Computed values

r²SCAN run on a-InGaZnO4 obtained at a quenching rate of 270 K ps⁻¹, O atom (bonded to 1 In, 2 Ga and 1 Zn; 3.96 Å from the defect) at interstitial H (charge -1; as H on metal; nearest metals Ga at 1.8 Å, Zn at 1.8 Å, Zn at 2.0 Å, Ga at 2.7 Å and In at 3.5 Å) (remark: such values missed their lab check; a learned potential made the glass; usually not the lowest form at this charge) finished: ¹⁷O quadrupole coupling constant (C_Q) = -2.50 MHz, EFG asymmetry parameter η = 0.89